When the Zn3Mo(111) surface (Pm-3m, No. 221) (6.6-Å-thick slab) is calculated with DFT-PBEsol, the mean density of states in a window of roughly ±0.2 eV centred on E_F is 0.900 states/eV per atom. When the (10-10) surface of Sc3RhCu2 (P-3m1) (11.8 Å film) is calculated with DFT-HSE06 (remark: doubtful: it includes the strain energy of another functional's geometry), the surface energy σ is 1.61 J/m^2. When Ag-site Y in L1₂-ordered AgPt3 (doped with 12.5% yttrium) is calculated with vdW-DF-C09, the mean density of states in a window of roughly ±0.4 eV centred on E_F is 0.886 states/eV per atom. When a two-dimensional structure of Sn2CdPbS4 (Pm, No. 6) (1 layer thick) is calculated with DFT-HSE06, the theoretical bandgap energy is 0.88 eV. When ScHfAg (Pnma) is calculated with DFT-PBEsol, the volume per atom is 20.1 Å^3/atom. When the PdPt2Co(11-20) surface (R-3m, No. 166) (5.4-Å-thick slab) is calculated with WC, the E_vac − E_F is 4.97 eV. We ran DFT-r2SCAN on LaCo2 (Fd-3m) and found that its mean density of states in a window of roughly ±0.4 eV centred on E_F is 0.915 states/eV per atom, its degree of spin polarisation around E_F is -51.30 % and its highest spin moment of any atom is 1.208 μ_B. We ran DFT-HSE06 on a neutral missing Cl atom in RhCs2F4Cl2 (I4/mmm, No. 139) (36-atom host supercell, chemical potentials taken from the elemental phases) (remark: doubtful: it includes the strain energy of another functional's geometry) and found that its energy of formation is 1.27 eV. When AuIr2Si2 (I4/mmm, No. 139) is calculated with DFT-HSE06, the theoretical bandgap energy is 0.00 eV. When In3VO6 (R3, No. 146) is calculated with DFT-r2SCAN, the volume per atom is 12.1 Å^3/atom. When Ag7MgAu4Pt4 (R3m, No. 160) is calculated with BEEF-vdW, the theoretical bandgap energy is 0.00 eV. We ran MACE-MPA-0 (machine-learned potential) on the PtSr2I(001) surface (P21/m, No. 11) (9.0-Å-thick slab) and found that its surface energy σ is 0.09 J/m^2. We ran DFT-r2SCAN on a neutral Fe vacancy in Sr2FeO3 (Immm) (30-atom cell) and found that its mean radial displacement of the defect's first coordination shell (positive outward) is 0.251 Å and its greatest distance moved by any host atom is 0.289 Å. When Al substituting for Ni (site 5 of 6) in Co5Pt3Ni6 (P3m1) (16.7% Al) is calculated with N12, the mean density of states in a window of roughly ±0.4 eV centred on E_F is 1.345 states/eV per atom, the degree of spin polarisation around E_F is -60.21 %, the total spin moment m_s of the cell is 11.15 μ_B and the highest spin moment of any atom is 1.749 μ_B. We ran SCAN+rVV10 on a neutral In-on-Sc antisite defect in InAg3Sc3Se8 (R-3m, No. 166) (30-atom host supercell, chemical potentials taken from the elemental phases) (remark: doubtful: it includes the strain energy of another functional's geometry) and found that its energy of formation is 3.22 eV. We ran PET-OMat-S (machine-learned potential) on Cu2Cd3HgGa2Se8 (C2) and found that its volume per atom is 26.2 Å^3/atom. We ran DFT-HSE06 on Sb-site Ge (site 1 of 2) in In4P3Sb (P1, No. 1) (1-in-4 replacement) and found that its theoretical E_LUMO − E_HOMO is 0.000 eV. When Ga6PSb5 (P3m1, No. 156) is calculated with DFT-HSE06, the theoretical E_LUMO − E_HOMO is 0.076 eV. We ran DFT-HSE06 on a neutral Al-on-Cu antisite defect in Al2CuAg2 (Imm2, No. 44) (35-atom host supercell, chemical potentials taken from the elemental phases) (remark: doubtful: it includes the strain energy of another functional's geometry) and found that its energy of formation is 0.06 eV. When Pt-site Ca in α-Pt2Si (1-in-16 replacement) is calculated with mBEEF, the energy of substitution is 2.89 eV. When the HgBeS2(11-20) surface (R3m, No. 160) (7.5-Å-thick slab) is calculated with DFT-r2SCAN, the surface energy σ is 0.15 J/m^2. We ran PBEsol+DMFT on a two-dimensional structure of NbTe2 (P63/mmc, No. 194) (1 layer thick) and found that its largest screened d-shell local moment in the paramagnetic phase is 0.305 μ_B, its maximum equal-time d-shell moment is 1.778 μ_B and its mass enhancement m*/m is 1.199. When La2Pd2Au3 (C2/m) is calculated with DFT-r2SCAN, the volume per atom is 21.7 Å^3/atom. We ran mBEEF on the CoTa(10-10) surface (P63/mmc, No. 194) (4.3-Å-thick slab) and found that its E_vac − E_F is 4.25 eV. We ran DFT-r2SCAN on Bi2S2Se (Immm, No. 71) and found that its enthalpy of formation is -0.37 eV/atom. When the (11-20) surface of Zr4AlC2Sb (P-6m2) (8.3 Å film) is calculated with DFT-HSE06, the theoretical bandgap energy is 0.00 eV. We ran DFT-HSE06 on Sb substituting for Te (site 3 of 4) in Cd2ZnSeTe2 (P3m1) (1 in 16) and found that its theoretical largest gap near E_F is 0.532 eV and its theoretical E_LUMO − E_HOMO is 0.000 eV. We ran SOGGA11-X on AgY3Ca3S8 (R-3m, No. 166) and found that its theoretical largest gap near E_F is 2.947 eV and its theoretical E_LUMO − E_HOMO is 2.947 eV. We ran DFT-HSE06 on a (001) film of NbRhPt3 (about 8 Å thick ({110} on the underlying tetragonal axes), with Ti for the outermost Nb) and found that its theoretical bandgap energy is 0.00 eV. When a neutral missing Ga atom (5-fold site) in Ga3Pt4La2Si (C222, No. 21) (30-atom host supercell, chemical potentials taken from the elemental phases) is calculated with WC (remark: doubtful: it includes the strain energy of another functional's geometry), the energy of formation is 2.43 eV. When Ba2PN3 (P-1, No. 2) is calculated with r²SCAN+D3(BJ)-ATM+SOC (remark: doubtful: it includes the strain energy of another functional's geometry), the enthalpy of formation is -1.17 eV/atom. When GaMgSrGe2 (I-4m2, No. 119) is calculated with DFT-HSE06, the mean density of states in a window of roughly ±0.2 eV centred on E_F is 0.276 states/eV per atom.